{"compound": "a-InGaZnO4 model prepared by cooling at 270 K/ps", "system": "In atom (neighbours O at 2.02, 2.11, 2.16, 2.20 and 2.26 Å; nearest metal Zn at 3.03 Å; 5.02 Å from the defect) at an O vacancy (charge +1; the missing O was bonded to 2 In and 2 Zn; nearest metals Zn at 1.9 Å, In at 2.2 Å, In at 2.3 Å, Zn at 2.5 Å and Zn at 3.2 Å)", "method": "r2SCAN", "remark": "a learned potential made the glass; this form is never the stable one in HSE06", "s-like net spin within the atom's PAW radius [electrons]": 0.004, "p-orbital spin population in the atom's PAW sphere [electrons]": 0.002, "local d spin magnetization in the PAW sphere [electrons]": 0.000}